Computed values

[B2GP-PLYP-D3(BJ)//ωB97X-D3(BJ)] gas-phase dissociative ionization e⁻ + CuF(dmap) → Cu(dmap) + F⁺ + 2 e⁻, dmap: 1-dimethylamino-2-propoxo (remark: not checked against measurements; the double hybrid and the other functionals disagree): thermochemical threshold at 0 K = 21.30 eV
[hybrid DFT (HSE06)] ZnGaInO4 [P2/m], V_O, with its cations ordered, on the O site with 1 Ga + 3 In neighbours at a mean 2.15 Å, net spin 0 μB at charge +2 and 1 μB at charge +1, in a metastable form at charge +1 (remark: one charge is never the lowest (negative U); such barriers missed their lab check, and real ones can be far lower): hole capture barrier Eb (classical, CCD, initial charge state q = +1) = 0.88 eV
[scalar-relativistic PBE0] isolated system of one neutral manganese atom and one neutral thallium atom, lowest electronic state found, classical scattering by the repulsive part of the potential, by centre-of-mass energy (remark: not checked against measurements): momentum transfer cross-section σmt at a collision energy of 100 eV = 4.82 Å², momentum transfer cross-section σmt at a collision energy of 300 eV = 2.96 Å², momentum transfer cross-section σmt at a collision energy of 1000 eV = 1.63 Å², momentum transfer cross-section σmt at a collision energy of 3000 eV = 0.897 Å²
[ωB97X-D3(BJ)] NbBr4 + SiH3Br abstraction channel of the gas-phase NbBr5 + SiH3 reaction: reaction entropy change ΔS at 298 K and a pressure of 1 bar = 16.7 J/(mol K), zero-point vibrational energy contribution to the heat of reaction = 9.2 kJ mol⁻¹
[TASK on r²SCAN geometries] SiGe (F-43m) with C on 3.12% of the Si sites (7.3×10²⁰ cm⁻³), ordered alloy, periodic array of neutral dopants, at the undoped r2SCAN lattice, no spin-orbit coupling (remark: the same calculation in HSE06 missed its lab check; other states lie between the host-like edges): calculated shift in bandgap energy from the undoped to the doped crystal (host-like band edges) = -0.012 eV
[harmonic transition-state theory on optB88-vdW//rev-vdW-DF2] the reaction Ru(dmbd)* → Ru* + dmbd* on Ru(10-11), dmbd: 2,3-dimethylbutadiene (remark: the same calculation in rev-vdW-DF2 missed its lab check on barriers; an earlier saddle may be higher): log10 of the forward rate constant in s⁻¹ at 200 °C = 7.8, log10 of the forward rate constant in s⁻¹ at 300 °C = 8.6, log10 of the forward rate constant in s⁻¹ at 400 °C = 9.2, log10 of the reverse rate constant in s⁻¹ at 300 °C, per site at unit coverages = 7.6
[PBE0-D3(BJ)/SMD//B3LYP-D4] aqueous cleavage of the Si-O bond of Si(OPO(OH)2)(OSiH3)2-OSiH3 (a cluster model of SiO2) by acid hydrolysis with H3O⁺, 3 further explicit waters, etchant at 1 mol/L, associative path (remark: this method missed its lab check; probably too high, as the hydronium must stay beside the bond): free energy of the product complex with respect to the isolated reactants at 25 °C = 19.1 kJ mol⁻¹
[CCSD(T)//ωB97X-D3(BJ)] electron-induced dipolar dissociation of gaseous SOBr2 into Br⁻ and SOBr⁺ (remark: not checked against measurements): thermochemical threshold at 0 K = 7.62 eV
[LAK + Landauer transport] Cu substituting for Al at the asymmetric 31° grain boundary (-5 -3 4)/(-3 2 1) in θ-CuAl2, lowest arrangement found, 3.63 antisite atoms per nm² (remark: the same calculation in r2SCAN missed its lab check on pure metals' clean boundaries): resistance-area product = 1.16 fΩ m², ⟨R⟩ for electrons impinging from the (-5 -3 4) grain = 52.7 %, ⟨R⟩ for electrons impinging from the (-3 2 1) grain = 51.2 %, Landauer conductance divided by cross-sectional area = 0.4466 ×10¹⁵ S/m²
[transition-state theory on rev-vdW-DF2//r²SCAN+rVV10] TiN (100), bare, reaction [C2H3O2]* + Ru(chd)(CO)3 → [C2H3O2]Ru(chd)(CO)2* + CO (Ru(chd)(CO)3 = tricarbonyl(1,3-cyclohexadiene)ruthenium) at a full inhibitor layer of acetic acid (bound by AcOH → C2H3O2* + ½ H2; 5.6 per nm²), less one molecule per cell,, 1.78 nm² cell, gas at 10 Pa (remark: not checked against measurements; from a constrained structure, not a true saddle; its electronic state is in doubt; the final products' energy is unknown; with estimated vibrations): log10(net TOF / s⁻¹) at 150 °C, without competing reactions = -31.7, log10(net TOF / s⁻¹) at 250 °C, without competing reactions = -26.2, log10(net TOF / s⁻¹) at 350 °C, without competing reactions = -22.4
[harmonic transition-state theory on rev-vdW-DF2] BN_ads → B_ads + N_ads on the (110) surface of molybdenum (remark: this method missed its lab check on barriers): log10 of the forward rate constant in s⁻¹ at 200 °C = -0.9, log10 of the forward rate constant in s⁻¹ at 300 °C = 1.6, log10 of the forward rate constant in s⁻¹ at 400 °C = 3.3, log10 of the reverse rate constant in s⁻¹ at 300 °C, per site at unit coverages = 5.3
[r²SCAN on r²SCAN+rVV10 geometries] clean RuAl(110) slab, intact adsorbed SiF4, coverage 1.00 per nm² (remark: partly dissociated, with a bond stretched by over 18%; at best metastable, as a reacted form is lower): Φ (with adsorbate) = 5.48 eV
[hybrid DFT (HSE06)] w-Ga0.75Sc0.25N:La with La at 8.33% of cation sites, stress-free, one quasi-random Ga32Sc12La4N48 cell (remark: not checked against measurements): static k value perpendicular to the c-axis at fixed strain = 11.42, static dielectric constant parallel to c at constant strain, ε∥^S = 14.50
[PBE0-D3(BJ)] gaseous [Mo(NMe2)5]2 (remark: a ground state's spin is unsure): E(BS singlet) − E(triplet) = 0.0 kJ mol⁻¹
[RPBE//rev-vdW-DF2] reaction 3 Cu(P(CH3)3)Cp(g) + 4 Al(C2H5)3(g) → Cu3Al(s) + 3 AlCp(g) + 3 P(CH3)3(g) + 12 C2H4(g) + 6 H2(g) (remark: this method missed its lab check, putting depositions too far uphill): reaction energy without zero-point or thermal corrections = 9.59 eV, Gibbs free energy of reaction at 200 °C and 1 bar partial pressure of each gas = -2.67 eV, Gibbs free energy of reaction at 300 °C and 1 bar partial pressure of each gas = -4.82 eV, Gibbs free energy of reaction at 400 °C and 1 bar partial pressure of each gas = -6.95 eV
[a collision-limit estimate on r²SCAN-D4//PBE0-D3(BJ)] gas-phase reaction Os(CO)3 → Os(CO)2 + CO (remark: not checked against measurements; spin-orbit coupling is treated only roughly; a ground state's spin is unsure): upper-bound log10 k(p→∞) at 200 °C, with k in s⁻¹ = -11.4, upper-bound log10 k(p→∞) at 300 °C, with k in s⁻¹ = -6.5, upper-bound log10 k(p→∞) at 400 °C, with k in s⁻¹ = -3.1
[r²SCAN-D4//PBE0-D3(BJ)] the gas-phase reaction AsH2(NEt2) → AsH3 + EtN=CHMe (remark: not checked against measurements): ΔH‡_298K for a single step = 299.9 kJ mol⁻¹
[ωB97M-V//ωB97X-D3(BJ)] splitting of AlH(AsH3)⁺ in vacuum into neutral AlH and the AsH3 cation (remark: not checked against measurements): dissociation energy at 0 K = 2.74 eV
[ωB97X-D3(BJ)] gaseous Nb(O)Me3⁺, doublet, cation of: trimethyloxoniobium: q_Hirshfeld(Nb) = 1.00 e, q_Hirshfeld(O) = -0.30 e, least positive q_Hirshfeld on one Me ligand = -0.02 e, q_max (Hirshfeld, single CH3 ligand) = 0.34 e, Hirshfeld atomic spin population of niobium = 0.19, Hirshfeld atomic spin population of oxygen = 0.02
[optB88-vdW//rev-vdW-DF2] Mo(PF3)3 on Si-terminated h-MoSi2(10-11) (remark: the same calculation in rev-vdW-DF2 missed its lab check): E_form using solid Mo and HF, PH3 and H2 gases as references = -7.84 eV
[rev-vdW-DF2] B penetration TS at NiSi(111) (Ni/Si-terminated), axes b < a < c, 1.3 B atoms/nm², between its most stable site on the surface and that up to 2.15 Å deep: B vibrational frequency (lower of two transverse modes, frozen lattice) = 520 cm^-1, larger of the two boron normal-mode frequencies transverse to the reaction path with the host immobilized = 699 cm^-1
[LDA on r²SCAN+rVV10 geometries] polar o-phase (Pca21) Hf0.5Zr0.5O2 (011) film with 8 layers of metal ions and vacuum on both sides, polar axis c, Hf and Zr in alternate planes, with 2 H2O taken up on each face and 1 × (H⁺ taken off on the positive face and H⁺ added on the negative face) per 37 Å² cell (remark: not checked against measurements; rough, as the bare film leaves this phase): cumulative H2O adsorption energy per cell on the initially bare film (negative if energetically favoured) = -6.382 eV
[r²SCAN with half a core hole] amorphous mixed oxide of indium, gallium and zinc in the atomic proportions 5:1:3, O atom (neighbours Ga at 1.83 Å (which has 4 O), Zn at 1.92 Å (4 O), In at 2.12 Å (5 O)), defect-free, quenched sample 2, 1 eV broadening, energy scale calibrated to ZnO's measured peak (remark: such values missed their lab check; a learned potential made the glass): oxygen K-edge photoabsorption onset (defined by σ reaching 0.25 Mb) = 531.82 eV, center of mass of the O K-edge XAS spectrum between 528 and 548 eV = 539.07 eV, location of the 1st of 3 maxima in the O K-edge absorption cross-section = 536.3 eV, O K-edge absorption peak energy (2nd of 3 peaks) = 538.7 eV, O K-edge absorption peak energy (3rd of 3 peaks) = 545.2 eV
[r²SCAN+rVV10] polar orthorhombic (Pca21) HfO2, (011) film at -2% biaxial strain, single domain, axis 1 the long one and 3 along the polarization as counted from fluorite (remark: not checked against measurements): effective d33 of a film clamped by its substrate, along the film normal = -0.64 pm/V
[r²SCAN+rVV10] alpha-SnO [P4/nmm], Au_Sn: no. of unpaired electrons for defect charge -1 = 0.0, no. of unpaired electrons for defect charge -2 = 1, Au site-projected magnetic moment inside the PAW augmentation sphere, defect charge -2 = 0.08 μB
[transition-state theory on r²SCAN+rVV10] a-Si3N4 slab terminated by NH2 (4.3 nm⁻²) and NH (4.3 nm⁻²), reaction [C3H6Cl2Si]H* + RuO4 → [C3H6Cl2Si]ORuO2(OH)* at a full inhibitor layer of trichloro(propyl)silane (bound by Si(nPr)Cl3 + H* → SiC3H7Cl2* + HCl; 2.6 per nm²), 1.16 nm² cell, gas at 10 Pa (remark: not checked against measurements; its edge-sharing tetrahedra may be unusually reactive; one patch of a glass that a learned potential made; the slab has a lower form; with estimated vibrations): kB T² d ln k/dT for the reaction from the adsorbed state at 250 °C = 1.04 eV, base-10 logarithm of the Arrhenius A factor for reaction from the adsorbed precursor state in s⁻¹ at 250 °C = 12.2, decadic logarithm of the rate coefficient in s⁻¹ for reaction out of the adsorbed state at 250 °C = 2.2, log10 of the reverse rate constant in s⁻¹ at 250 °C = -2.3, log10 of the reactive sticking coefficient at 250 °C = -10.0
[hybrid DFT (HSE06)] a-GaZnO (Ga:Zn = 1:1), O vacancy (charge +1; the missing O was bonded to 1 Ga and 3 Zn; nearest metals Zn at 1.9 Å, Zn at 2.0 Å, Zn at 2.1 Å, Ga at 2.1 Å and Ga at 3.2 Å) (remark: not checked against measurements; a learned potential made the glass): ΔE vs. the mean of the q+1 and q−1 charge states (state q never stable if ΔE > 0) = 1.32 eV
[ωB97M(2)//PBE0-D3(BJ)] gas-phase reaction GaCl2(NHMe) → GaHCl2 + HN=CH2 (remark: not checked against measurements): ΔH‡_298K for a single step = 186.8 kJ mol⁻¹
[scalar-relativistic LDA] isolated system of one neutral arsenic atom and one neutral mercury atom, lowest electronic state found, classical scattering by the repulsive part of the potential, by centre-of-mass energy (remark: not checked against measurements): momentum transfer cross-section σmt at a collision energy of 100 eV = 4.85 Å², momentum transfer cross-section σmt at a collision energy of 300 eV = 3.19 Å², momentum transfer cross-section σmt at a collision energy of 1000 eV = 1.82 Å², momentum transfer cross-section σmt at a collision energy of 3000 eV = 1.00 Å²
[hybrid DFT (HSE06)] tetragonal polymorph of Hf0.5Zr0.5O2 (P42/nmc) with tellurium replacing 12.5% of the host cations, stress-free, one quasi-random Hf14Zr14Te4O64 cell (remark: not checked against measurements; the tetragonal cell is distorted, and is tetragonal only on average): shortest cell edge in the pseudocubic setting = 5.111 angstrom, bpc (apc ≤ bpc ≤ cpc) = 5.156 angstrom, max(apc, bpc, cpc) = 5.342 angstrom
[rev-vdW-DF2//r²SCAN+rVV10] bare W(110), reaction Hf(OtBu)4 → C16H35HfO4* + H* (by C-H scission; Hf(OtBu)4 = tetrakis(tert-butoxo)hafnium) at a full inhibitor layer of ethanol (bound by EtOH → C2H5O* + ½ H2; 6.7 per nm²), less one molecule per cell,, 1.48 nm² cell (remark: not checked against measurements; an unconfirmed saddle; the inhibitors move aside, over an unknown barrier; the reference layer relaxed to a lower form): ETS − E(separated reactants) = 1.51 eV, activation energy Ea referenced to the adsorbed state = 2.30 eV, transition-state energy difference between the inhibited and uninhibited surfaces (inhibited − uninhibited, each at its best site) = 3.74 eV
[r²SCAN+rVV10] amorphous SiO2 with 4.1 OH per nm², etch step (*O)3SiF + HF(g) → (*O)2SiF2 + *OH (HF breaking the Si-O back bond, with a neighbouring group of the surface as the proton's relay), at a site where one Si atom starts bonded to F at 1.58, O at 1.60, O at 1.61, O at 1.63 Å, 1.45 nm² cell (remark: one patch of a glass that a learned potential made; one site of one small amorphous model; the reference surface relaxed to a lower form; the surface is metastable, as it has a lower form): minimum possible magnitude of the TS imaginary frequency = 436 cm^-1